| Compound | Space group | Method | Result | experimental value |
|---|---|---|---|---|
| W | Im-3m | DFT (r2SCAN) | shear modulus 162 GPa; Young's modulus 416 GPa | shear modulus 150 GPa (soft), Young's modulus 410 GPa (bcc, 293 K) |
| As8K2Sn2Zn7 | P42/nmc, tetragonal | r2SCAN+rVV10 | formation energy -0.32 eV per atom | - |